compound & space group & case & theory & remark & result \\
\hline
ZrFeCoGa & F$\bar{4}$3m, cubic & - & PBEsol & - & bulk modulus 192 GPa \\
CrRh6Ag & P4/mmm & - & AM05 & doubtful: it includes the strain energy of another functional's geometry & formation energy per atom 0.05 eV atom⁻¹ \\
ordered Rb$_{0.8}$Na$_{0.2}$I & Immm, orthorhombic & - & r2SCAN & - & formation energy per atom -1.78 eV atom⁻¹ \\
Y$_3$AgCd$_2$ & P$\bar{3}$m1, trigonal & - & MACE-MPA-0 (machine-learned potential) & without LO-TO splitting & top zone-centre optical mode 129 1/cm \\
Cd$_4$HgTe$_2$Se$_3$ & Cm, monoclinic & +3% biaxial strain in the (100) plane & PBEsol & - & strain-induced change in total energy 11.81 meV atom⁻¹; average of the two in-plane principal stresses (tension taken as positive) 2.134 GPa \\
Pb$_2$Sn$_2$S$_3$Te & Pmm2, orthorhombic & -1.2% uniaxial strain along [100] & PBEsol & - & strain-induced change in total energy 0.721 meV atom⁻¹; σ (uniaxial, tension positive) -0.699 GPa \\
LuAu2O4 & I41/a & - & r2SCAN & doubtful: the cells may be in different spin or electronic states, so their differences needn't come from the stated change & D(E) averaged from about 0.4 eV below to about 0.4 eV above E$_F$ 0.533 states/eV per atom \\
HgSnBi$_2$ & P4$_2$/mmc, tetragonal & - & PBEsol & - & D(E) averaged from about 0.4 eV below to about 0.4 eV above E$_F$ 0.518 states/eV per atom; highest phonon frequency at q = 0 for the cell used in the calculation 91.05 1/cm \\
C10H6In2F4N4 & C2/m & - & HSE06+D3 & - & theoretical energy gap 4.44 eV \\
NbP$_6$O$_{12}$ & R$\bar{3}$, rhombohedral & -1.2% biaxial strain in the (0001) plane & r²SCAN+D3(BJ) & - & ε$_⊥$ (normal to the (0001) plane) 0.105 % \\
Ni5Ag3 & Fmmm & -3.6% uniaxial strain along [100], other dimensions held & PBEsol & - & D(E) averaged from about 0.2 eV below to about 0.2 eV above E$_F$ 1.353 states/eV per atom; spin polarization near E$_F$ -62.50 %; maximum local spin moment 0.459 μB; strain-induced change in total energy 16.76 meV atom⁻¹; σ (uniaxial, tension positive) -12.48 GPa \\
NiPbH$_6$ & R$\bar{3}$m, rhombohedral & - & PBEsol & - & formation energy per atom 0.16 eV atom⁻¹ \\